Computed values

[r2SCAN] rhombohedral Sc2CuBe3 (R-3m): average volume per atom = 13.3 Å3/atom
[r2SCAN] tetragonal ThW2O8 (I-4): formation energy = -2.78 eV per atom; vs measured: ThW2O8 (phase not stated): formation enthalpy = -710.8 kcal/mol
[r2SCAN+rVV10] cubic Ba2AuBi (Fm-3m): magnetic moment per atom = 0.00 μ_B/atom
[r2SCAN with independent particles and r2SCAN's gap] tetragonal Na5As2H (P4mm): high-frequency dielectric constant ε∞ in the independent-particle approximation = 6.48, difference in optical absorption threshold between polarizations = 0.89 eV
[PBEsol] triclinic ScAl3O6 (P1): theoretical electronic band gap = 4.27 eV
[r2SCAN with spin-orbit coupling] rhombohedral K3TlF4 (R3m): r²SCAN conduction-band-edge Rashba constant = 0.45 eV Å, fraction of the CBM spin texture along a single axis (r2SCAN) = 50 %, r²SCAN-calculated overall uniaxial share of spin polarisation at the conduction band edge = 50 %, valence-band-edge valley splitting calculated with r²SCAN = 0.000 meV
[r2SCAN] tetragonal Ti2RhIr (P4/mmm): D_calc = 10.97 g cm⁻³, decomposition energy (negative if stable) = 11 meV/atom, cohesion energy = 6.35 eV per atom, density of states at the Fermi energy = 0.97 per eV per atom
[r2SCAN] MgGa2 (Imma): magnetic moment per atom = 0.00 μ_B/atom
[DD-r2SCANH with spin-orbit coupling] hexagonal Cs3AgO (P63/mmc): theoretical electronic band gap = 2.77 eV
[r2SCAN] cubic LiTlTe (F-43m): electronic part of the relative permittivity (εel) = 13.80
[r2SCAN] Li2Sn2Te3 (R-3m): theoretical electronic band gap = 0.87 eV
[r2SCAN] orthorhombic CsF5 (Imm2): frequency of the highest optical mode at q = 0 neglecting LO–TO splitting = 666 cm^-1, dominant Raman peak position (120–400 cm⁻¹ window) = 274 cm^-1, scattering efficiency S of the strongest band at Raman shifts from 120 to 400 cm⁻¹ = 42.2 10⁻⁹ per cm and steradian, differential Raman cross-section per unit volume summed over all non-LO lines between 120 and 400 cm⁻¹ = 136.2 10⁻⁹ per cm and steradian, Raman area ratio A_peak/A_total (strongest peak within 120–400 cm⁻¹ over full spectrum) = 2 %
[LDA] hexagonal YMgAl (P-62m): average volume per atom = 22.4 Å3/atom
[r2SCAN] hexagonal TaSeS (P63mc) (remark: the magnetic order is undecided): magnetic moment per atom = 0.25 μ_B/atom
[r2SCAN] trigonal Li5S2Cl (P3m1): average volume per atom = 16.9 Å3/atom
[HSE06] tetragonal KAu2Bi (P4/nmm): theoretical electronic band gap = 0.70 eV
[r2SCAN] cubic LiOsAl2 (Fm-3m): average volume per atom = 13.6 Å3/atom
[r2SCAN] trigonal Li5BaF7 (P31c): formation energy = -3.35 eV per atom
[r2SCAN] tetragonal CsCu2S2 (I4/mmm): formation energy = -0.70 eV per atom
[HSE06] monoclinic MgZrTa2O8 (C2/c): theoretical electronic band gap = 5.81 eV
[HSE06] hexagonal LiSrSb (P63/mmc): theoretical electronic band gap = 1.36 eV
[Boltzmann equation in PET-MAD, on a structure that the potential relaxed and DFT didn't] zircon-type YAsO4, temperature: 300: isotropic average of the lattice thermal conductivity κl at 300 K from MLP-based BTE calculations = 13.98 W m-1 K-1, BTE-calculated κ_latt in the direction of easiest heat flow at 300 K (ML interatomic potential) = 20.27 W m-1 K-1, phonon thermal conductivity κph in the direction where it is lowest, from the Boltzmann equation with an ML potential at 300 K = 10.84 W m-1 K-1, lattice thermal conductivity anisotropy ratio κ_max/κ_min at 300 K (BTE, machine-learned potential) = 1.87, MLIP-BTE average κ_lat at 300 K with no isotope scattering = 14.01 W m-1 K-1, average phonon broadening relative to mode frequency at 300 K from the BTE with a machine-learning force field = 1.1 %
[r2SCAN+rVV10] rhombohedral PtZnSn (R-3m): formation energy = -0.43 eV per atom
[r2SCAN] Tl4Al3Ge3O12Cl (P-43n), temperature: 300: largest principal value of the r2SCAN BTE lattice thermal conductivity tensor at 300 K = 0.92 W m-1 K-1, lattice contribution to the thermal conductivity at 300 K (directional average, single isotope per element, r2SCAN + BTE) = 0.92 W m-1 K-1, four-phonon scattering rate of heat-carrying phonons normalized to their total rate at 300 K (Boltzmann equation, r2SCAN functional) = 13 %, κ-weighted median phonon MFP (r2SCAN, BTE, 300 K) = 3.0 nm